Relaxed structures from a DFT study of interstitial H near the interface of Si2N2O on Si(001)

They can include metastable forms and reference structures, such as a clean host or a free molecule. Learned potentials proposed many of the starting structures, and made any amorphous part.

A periodic cell (H17N100O50Si322, charge -1), relaxed in HSE06:
489
Lattice="11.5491 11.5491 0 -11.5491 11.5491 0 -0.0578 0.2343 28.0609" pbc="T T T"
O -4.194 7.485 0.117
O 7.385 7.492 0.106
N 11.338 11.744 0.184
N -0.233 11.788 0.176
N 3.518 14.878 0.365
N -8.014 14.88 0.509
Si -5.033 11.528 0.674
Si 6.545 11.493 0.675
Si -2.045 15.463 0.729
Si -2.071 3.877 0.773
Si -5.662 7.647 0.853
Si 5.914 7.653 0.852
Si -10.165 11.891 0.92
Si 1.371 11.89 0.906
Si 5.119 15.243 0.925
Si 1.372 19.314 0.904
Si -1.023 7.818 1.019
Si 1.423 7.842 0.956
Si 9.705 11.646 0.985
Si -1.862 11.653 0.985
Si -6.418 15.261 1.016
Si -1.065 19.358 1.017
Si 2.093 15.571 1.139
Si 2.102 3.991 1.319
Si -9.646 9.807 2.046
Si -1.906 5.875 2.087
Si -5.594 9.664 2.089
Si 5.968 9.656 2.106
Si 1.891 9.85 2.115
Si 5.818 13.358 2.124
Si -1.914 17.419 2.098
Si 5.607 5.748 2.214
Si -5.719 13.359 2.169
Si 5.594 17.268 2.179
Si -1.787 9.682 2.263
Si -2.021 13.614 2.259
Si 9.505 13.588 2.292
Si -1.788 21.23 2.266
Si 1.96 6.02 2.406
Si 1.676 13.645 2.417
Si 1.932 17.532 2.364
Si 1.69 2.043 2.503
Si -3.893 5.825 3.443
Si -7.646 9.759 3.385
Si 3.912 9.777 3.406
Si -7.723 13.441 3.538
Si 3.81 13.466 3.489
Si -3.891 17.376 3.466
Si -0.058 5.796 3.606
Si -3.765 9.628 3.565
Si 7.788 9.623 3.581
Si -3.903 13.538 3.625
Si 7.613 13.524 3.625
Si -0.061 17.329 3.604
Si 0.099 21.299 3.623
Si 3.852 5.959 3.727
Si 0.077 9.775 3.655
Si -0.185 13.6 3.748
Si 3.838 17.48 3.687
Si -0.204 2.033 3.779
Si -3.874 3.946 4.897
Si -3.867 7.712 4.911
Si -0.017 7.777 4.93
Si -7.677 7.897 4.916
Si 3.883 7.92 4.946
Si -7.703 11.575 4.921
Si -3.84 11.577 4.928
Si 3.839 11.608 4.906
Si 7.694 11.574 4.937
Si -7.706 15.438 4.877
Si 3.84 15.433 4.866
Si -3.87 15.496 4.912
Si -3.857 19.262 4.929
Si -0.009 19.318 4.921
Si -0.038 0.068 5.035
Si -0.039 11.646 5.038
Si -0.065 3.959 5.052
Si -0.066 15.502 5.054
Si 5.749 15.492 6.248
Si -2.001 3.945 6.336
Si 1.935 3.899 6.273
Si -5.776 7.805 6.301
Si -1.948 7.758 6.301
Si 1.927 7.795 6.28
Si 5.782 7.815 6.322
Si -9.619 11.617 6.309
Si -5.777 11.604 6.277
Si 1.93 11.629 6.306
Si 5.759 11.614 6.28
Si 1.937 15.446 6.27
Si -5.801 15.491 6.258
Si -1.999 15.494 6.344
Si -1.936 19.306 6.305
Si 1.931 19.336 6.273
Si -1.969 11.603 6.355
Si 9.579 11.592 6.351
Si 1.94 5.831 7.613
Si 5.739 5.846 7.645
Si -5.784 13.562 7.614
Si 5.768 13.569 7.615
Si 1.943 17.377 7.611
Si 5.737 17.393 7.637
Si -1.964 5.846 7.69
Si -9.647 9.696 7.663
Si -5.779 9.719 7.675
Si -1.97 9.678 7.693
Si 1.9 9.705 7.662
Si 5.767 9.73 7.685
Si 9.58 9.677 7.697
Si -9.621 13.549 7.654
Si -1.968 13.554 7.675
Si 1.928 13.554 7.657
Si 9.588 13.552 7.665
Si -1.958 17.396 7.695
Si -0.014 2.004 8.995
Si -3.898 5.835 9.026
Si 0.01 5.802 8.979
Si 3.823 5.82 9.014
Si -7.716 9.715 9.023
Si -0.018 9.693 9.023
Si 3.829 9.719 9.025
Si -7.699 13.574 8.995
Si -3.892 13.563 9.017
Si -0.015 13.554 8.996
Si 3.852 13.58 8.995
Si 7.665 13.563 9.013
Si -3.896 17.386 9.03
Si 0.015 17.35 8.981
Si 3.826 17.37 9.013
Si -0.015 21.24 9.025
Si -3.887 9.722 9.06
Si 7.665 9.726 9.065
Si 0.005 7.722 10.319
Si 3.823 7.756 10.329
Si 0.008 19.27 10.319
Si 3.828 19.305 10.332
Si -0.013 0.096 10.362
Si -0.005 3.901 10.396
Si -3.903 7.764 10.355
Si 7.648 7.767 10.359
Si -0.018 11.646 10.36
Si -7.709 11.676 10.366
Si -3.889 11.673 10.403
Si 3.839 11.681 10.364
Si 7.668 11.676 10.406
Si -7.731 15.456 10.416
Si -3.886 15.457 10.415
Si -0.004 15.45 10.397
Si 3.818 15.459 10.417
Si 7.664 15.455 10.412
Si -1.937 7.731 11.628
Si -1.931 19.273 11.631
Si -5.823 7.724 11.703
Si 5.721 7.73 11.696
Si 1.916 7.758 11.689
Si -9.633 11.714 11.72
Si -1.938 11.662 11.718
Si 1.912 11.715 11.714
Si 9.619 11.655 11.723
Si 1.918 19.308 11.688
Si -1.936 3.893 11.759
Si 1.894 3.899 11.812
Si -5.818 11.677 11.769
Si 5.734 11.685 11.763
Si -5.815 15.432 11.788
Si -1.936 15.443 11.76
Si 1.894 15.449 11.812
Si 5.736 15.434 11.788
Si -9.64 9.741 12.946
Si -1.931 9.662 12.932
Si 1.904 9.743 12.943
Si -1.919 21.199 12.937
Si -1.981 5.864 13.046
Si -5.844 9.673 12.98
Si 5.699 9.683 12.967
Si 1.92 5.873 13.108
Si -5.8 17.373 13.099
Si -1.972 17.408 13.056
Si 1.917 17.423 13.108
Si 5.747 17.367 13.111
Si -1.891 1.979 13.172
Si -1.895 13.533 13.173
Si -5.826 13.558 13.249
Si 5.72 13.562 13.247
Si -9.658 13.545 13.258
Si 1.884 13.543 13.253
Si -3.877 9.543 14.206
Si 7.668 9.532 14.183
Si -7.767 9.686 14.32
Si 3.78 9.708 14.314
Si -0.011 9.847 14.255
Si 0.002 21.369 14.268
Si -0.066 6.005 14.368
Si -0.056 17.542 14.387
Si -3.873 5.776 14.463
Si 3.859 5.81 14.489
Si -3.816 13.484 14.523
Si 7.732 13.483 14.517
Si -3.875 17.323 14.455
Si 3.845 17.353 14.495
Si -0.034 2.037 14.681
Si -7.753 13.53 14.699
Si 3.784 13.53 14.691
Si -0.037 13.595 14.683
Si -0.04 8.021 15.634
Si -3.889 11.364 15.598
Si 7.652 11.352 15.568
Si -3.945 7.747 15.73
Si 3.792 7.819 15.692
Si -3.947 19.294 15.716
Si 3.775 19.35 15.714
Si -0.018 19.547 15.665
Si -0.014 4.199 15.816
Si -0.001 15.741 15.847
Si -3.74 3.884 15.893
Si -7.742 11.421 15.887
Si 3.791 11.438 15.894
Si -0.122 11.502 15.929
Si -3.733 15.439 15.889
Si -0.109 23.03 15.931
Si 3.835 4.01 16.057
Si 3.784 15.55 16.056
Si -1.994 8.227 16.914
Si -5.703 10.677 16.898
Si 5.837 10.662 16.864
Si -1.997 19.769 16.898
Si 1.852 7.908 17.011
Si -5.896 8.167 17.052
Si 5.66 8.152 17.052
Si 9.354 11.102 17.139
Si 1.856 19.403 17.086
Si 1.814 4.654 17.24
Si -9.704 11.06 17.225
Si -2.184 11.116 17.174
Si 1.815 11.122 17.242
Si -5.634 15.206 17.236
Si 5.86 15.203 17.184
Si -1.821 4.422 17.306
Si -1.823 15.975 17.304
Si 1.793 16.192 17.328
N 1.7 6.339 17.907
N 1.878 9.466 17.954
N 9.091 9.583 18.034
O -2.257 12.535 18.031
O 9.243 12.541 17.959
N 1.693 17.849 18.033
N 1.912 20.973 17.985
N -2.448 9.588 18.055
N 6.007 13.713 18.207
H -1.493 3.351 18.269
O 1.525 3.442 18.329
N -5.446 13.72 18.253
H -1.517 14.901 18.268
O 5.353 7.223 18.412
O -6.228 7.251 18.414
Si -1.768 6.583 18.458
N -9.575 12.165 18.548
O 1.483 15.06 18.492
Si -1.772 18.134 18.452
N 1.917 12.222 18.59
N -5.202 16.211 18.635
N 6.251 16.215 18.59
Si -5.388 12.025 18.736
Si 6.116 12.018 18.688
N -3.275 7.158 19.09
N -3.28 18.698 19.084
Si 1.737 2.171 19.299
Si 5.56 5.959 19.44
Si 8.798 12.965 19.446
Si 1.705 13.761 19.425
Si 6.567 14.771 19.448
Si 5.48 17.51 19.41
Si -3.23 8.848 19.499
Si 8.291 8.846 19.465
Si -2.7 12.979 19.515
Si -4.9 14.772 19.514
Si 1.173 6.58 19.559
N -0.497 7.019 19.624
N -6.687 11.194 19.611
N 4.825 11.193 19.567
N -0.52 18.594 19.629
Si 1.648 9.464 19.665
Si -8.227 11.882 19.696
Si 3.295 11.894 19.696
Si 1.127 18.112 19.691
Si 1.663 21.005 19.695
N 7.452 11.984 19.836
H -3.648 6.669 19.896
O 6.8 9.37 19.912
N -4.058 12.008 19.898
N -8.183 13.596 19.91
N 8.157 14.511 19.888
H -3.611 18.229 19.921
N 4.204 5.106 20.045
O -4.709 9.39 19.979
N 3.342 13.597 19.973
N -3.301 14.537 19.985
N 4.089 16.681 20.003
O 0.084 21.194 20.034
O 0.082 9.625 20.062
N 2.12 7.917 20.279
O 10.061 12.652 20.405
N 2.122 19.463 20.352
N 1.498 5.254 20.483
O -1.426 12.697 20.472
N -9.04 10.649 20.616
N 2.503 10.64 20.593
N 0.752 2.45 20.743
Si -0.673 8.348 20.743
Si 5.486 9.994 20.722
Si -7.429 14.933 20.658
Si 4.087 14.962 20.661
Si -0.709 19.942 20.712
O -5.295 6.466 20.807
Si -6.027 10.02 20.782
O -5.843 14.592 20.838
O 5.674 14.643 20.81
N 1.342 16.885 20.812
O -5.245 18.038 20.847
N 0.785 14.055 20.938
N -2.328 20.335 20.929
N -2.29 8.764 20.952
Si 3.028 5.455 21.22
Si 3.002 17.034 21.267
N 4.711 8.574 21.411
Si -0.747 2.063 21.494
Si 1.32 3.881 21.515
N -6.804 8.596 21.462
O -1.646 3.417 21.607
Si 7.451 11.85 21.557
Si -4.071 11.867 21.621
Si -0.713 13.608 21.614
Si 8.312 14.751 21.605
Si -3.132 14.782 21.703
N 3.011 3.846 21.845
Si 3.053 8.118 21.769
O -1.525 15.027 21.812
Si 1.33 15.458 21.796
Si 3.092 19.7 21.824
N 3.045 15.432 21.885
N 5.983 11.116 21.963
N -5.564 11.172 22.021
H -3.943 4.392 22.068
H -0.387 5.054 22.059
Si -5.624 7.429 22.108
Si 5.887 7.454 22.119
H -3.884 15.951 22.136
O -0.033 8.083 22.213
O -0.042 19.709 22.176
Si -9.164 10.829 22.292
Si 2.4 10.771 22.271
N 8.676 10.964 22.321
N -2.854 10.946 22.358
N 3.01 6.575 22.488
Si -2.835 9.257 22.498
Si 8.671 9.284 22.472
N -3.52 13.291 22.51
N 7.953 13.283 22.452
N 3.123 18.145 22.533
N 0.251 4.525 22.643
N 7.152 8.476 22.748
O 3.593 11.7 22.75
O -7.994 11.803 22.75
N -4.347 8.425 22.751
O 1.063 11.44 22.827
N 2.545 9.238 22.94
O -10.479 11.527 22.863
N -8.99 9.296 22.977
N -0.862 1.461 23.15
Si 5.119 11.865 23.216
Si -6.469 11.96 23.231
N -0.808 12.957 23.231
Si -2.418 12.238 23.422
Si 9.092 12.271 23.369
N 5.143 13.578 23.368
N -6.514 13.673 23.4
H 6.022 14.071 23.408
N 0.794 15.811 23.442
N -6.083 6.349 23.479
N 5.317 6.432 23.5
H -5.661 14.207 23.484
H 6.766 8.847 23.616
H -4.684 8.679 23.678
Si -0.466 19.599 23.737
Si -0.394 8.024 23.809
Si 0.718 1.193 23.888
N -1.788 9.082 23.925
Si 0.808 12.626 23.902
O -3.65 17.578 23.874
N -1.049 18.032 23.942
N -1.815 20.673 23.894
N 1.972 2.373 23.993
O -3.422 6.021 23.983
Si 3.682 6.045 24.035
N 2.183 13.682 23.968
Si 3.84 17.512 24.009
N -0.826 6.435 24.134
Si -0.082 4.88 24.267
Si 3.859 14.144 24.305
Si -7.851 14.259 24.293
N 3.498 15.86 24.443
Si -0.251 16.643 24.43
N 3.375 4.407 24.467
Si -4.896 5.945 24.615
Si 2.238 9.358 24.621
Si -5.071 17.549 24.634
Si 2.153 20.909 24.637
Si 1.886 15.243 24.68
N -6.182 11.444 24.821
N 5.432 11.36 24.808
Si -2.375 17.474 24.821
N 0.878 19.722 24.821
N 0.903 8.289 24.915
H -9.885 10.671 24.948
H 1.905 10.732 24.895
N -3.033 11.545 24.92
N 8.537 11.573 24.889
Si 1.762 3.862 24.955
Si -2.153 5.88 24.983
N -1.69 15.897 25.029
N -1.536 4.275 25.093
H 5.161 10.434 25.116
H -6.293 10.485 25.113
O 6.588 15.998 25.234
Si -2.325 10.011 25.287
Si 9.223 10.043 25.261
O -5.058 16.069 25.294
O -11.005 12.297 25.442
N 3.237 18.336 25.41
N 3.126 6.828 25.482
O 0.557 12.247 25.46
O 3.591 9.312 25.608
O -8.133 9.311 25.725
O -5.042 7.082 25.78
O 6.44 7.165 25.771
N 0.693 17.055 25.859
Si 1.533 18.511 25.859
N 4.126 13.611 25.97
N -7.511 13.695 25.967
Si 1.435 7.099 26.096
O -3.429 9.15 26.12
O 8.111 9.202 26.108
Si 5.432 12.524 26.065
Si -6.191 12.614 26.068
N -4.703 13.537 26.137
N 6.879 13.493 26.143
O -2.646 18.232 26.232
O -1.141 10.492 26.299
N -1.776 13.284 26.328
N 1.643 14.781 26.345
O -1.113 22.026 26.262
O -2.575 6.637 26.363
Si -3.319 12.532 26.367
Si 8.269 12.518 26.371
N 9.802 13.248 26.358
Si -1.696 3.389 26.529
Si -1.797 14.978 26.457
N 1.653 3.385 26.578
N 0.486 5.87 26.565
Si -3.794 7.667 26.635
Si 3.586 8.041 26.637
Si -0.586 12.025 26.55
Si 10.987 12.008 26.556
Si -4.683 15.193 26.631
Si 6.923 15.158 26.601
Si -3.837 19.275 26.603
Si 3.546 19.512 26.64
Si 2.949 13.973 27.153
Si -8.605 14.054 27.252
Si 0.802 15.955 27.259
N -3.138 3.861 27.379
N 2.076 8.004 27.449
N -3.177 15.441 27.382
N 1.988 19.213 27.381
Si 0.755 4.538 27.525
O 5.454 11.668 27.463
O -6.141 11.76 27.472
O 5.823 15.745 27.594
O -6.831 8.051 27.713
O 4.783 8.065 27.696
H -1.502 8.233 27.682
N -0.759 15.528 27.699
O -5.755 15.753 27.659
H -1.531 19.719 27.667
O -9.137 12.601 27.84
O 2.403 12.564 27.809
N -0.741 3.819 27.872
N 8.143 11.826 28.011
N -3.433 11.857 28.01
